Simulation summary

DFT-r2SCAN run on Y3PdO(041) slab in Cmcm finished: surface formation energy = 1.06 J m⁻²
DFT-r2SCAN run on Ba2Ga3Sn(110) slab in Pmm2 finished: surface formation energy = 0.70 J m⁻²
DFT-r2SCAN run on Ca2UO5 in P21/c, (011) surface finished: surface formation energy = 0.87 J m⁻²
DFT-r2SCAN run on Zr5Ge4 in P41212, (101) surface finished: surface formation energy = 1.66 J m⁻²
DFT-r2SCAN run on NdCu4Ag in F-43m, (110) surface finished: surface formation energy = 1.47 J m⁻²
DFT-r2SCAN run on VFe3Si2(001) slab in C2/m finished: surface formation energy = 1.82 J m⁻²
DFT-r2SCAN run on BiMg2FeO6 in R3, (0001) surface (remark: may be polar) finished: surface formation energy = 1.27 J m⁻²
DFT-r2SCAN run on La3SbO7(101) slab in Cmcm finished: surface formation energy = 0.98 J m⁻²